1. C18H8N4O2 [P21/c], at 4 GPa: r²SCAN+D3(BJ) d_max from H to its first coordination shell 1.080 angstrom, volume change -13.89 %
2. open-framework Si (Si24), +0.8% [001] uniaxial strain: r²SCAN directionally averaged hole effective mass (harmonic mean) 0.296 m0, strain-induced change in total energy 0.597 meV per atom, uniaxial normal stress (compression negative) 1.106 GPa; vs experiment: unstrained Si (phase not stated): hole mass = 0.16 m_e (lowest hole mass)
3. PtSeO4 [Cmcm]: r²SCAN+rVV10 average electron effective mass 0.50 m0
4. NaAlSiO₄ [I-4], I-4 site ordering, fraction of unlike pairs = 33%: r²SCANh theoretical E_g 5.09 eV
5. Mg2Be2ZnTe5 [R3m], at 2 GPa: mBEEF theoretical E_g 0.00 eV
6. W₂AlInS₈ [Cm]: r²SCAN-L E_onset (α = 10 μm⁻¹) 1.118 eV, reflectance at 589 nm 42.89 %, RI at 589 nm 3.195, 589 nm extinction coefficient 2.186, RI at 193 nm 2.190, 193 nm extinction coefficient 1.779
7. MnNiGe4 [P4/mmm]: PET-OMat-S (machine-learned potential) shear modulus (VRH average) 41.16 GPa, isotropic Young's modulus in the Voigt–Reuss–Hill (VRH) scheme 109.8 GPa, C11 152.9 GPa, C12 106.3 GPa, C13 63.68 GPa, C33 223.5 GPa
8. Zn₂LaBiO₆ [R-3]: HSE06 theoretical lowest direct bandgap 3.477 eV
9. Zr3Ti3Sn2Pb [P-62m]: r²SCAN+SOC DOS within ~0.2 eV of E_F 0.615 states/eV per atom
10. β-InSe [P63/mmc], +1% uniaxial strain along [0001]: r²SCAN+D3(BJ) cell volume per atom 29.9 Å3/atom
11. K₂ZnSnSe₄ [I-42m], with the lattice vectors of Tl₂ZnSnSe₄: LDA theoretical E_g 1.66 eV
12. C10H4F2O2S [Pnma], at 3 GPa: TASK theoretical lowest direct bandgap 4.097 eV
13. Mg2Hg4Se4TeS [Cm]: GGA-PBEsol D_calc 6.482 g/cc, average distance from each atom to its closest neighbor 2.576 angstrom, a-axis lattice constant 7.446 angstrom, b 12.92 angstrom, length of lattice vector c 7.449 angstrom, conventional unit-cell parameter β 108.5 °
14. W4IrPt3 [Fmm2], -0.8% uniaxial strain along [010]: r²SCAN a-axis lattice constant 5.503 angstrom, b 8.889 angstrom, length of lattice vector c 9.898 angstrom, D_calc 20.75 g/cc, average distance from each atom to its closest neighbor 2.740 angstrom, min. W–1NN distance 2.737 angstrom
15. SnC [R-3m]: GGA-PBEsol DOS within ~0.2 eV of E_F 0.144 states/eV per atom
16. EuNiGa₆ [P4/mmm]: HSE06 lowest optical phonon frequency at Γ (imaginary shown as negative) 64.37 cm-1